r2SCAN predicts that Re at the Al position in luzonite AlGa3As4 (space group P-43m, #215) (an ordered alloy) has a Bader charge of the Re atom (defect charge +2) of 0.57 e, a Bader charge of the Re atom (defect charge +1) of 0.50 e, a Bader charge of the Re atom (defect charge 0) of 0.41 e and a Bader charge of the Re atom (defect charge -1) of 0.32 e.
r²SCAN+rVV10 gives Re on Al's site in AlSb (space group F-43m) a Bader charge of the Re atom (defect charge +2) of 0.12 e, a Bader charge of the Re atom (defect charge 0) of 0.01 e and a Bader charge of the Re atom (defect charge -1) of -0.08 e.